DFT results

[DFT (r2SCAN)] fresnoite (TiBa2Si2O8): formation energy = -3.29 eV per atom
[r2SCAN+rVV10] Cd3Se2S (No. 9): formation energy = -0.74 eV per atom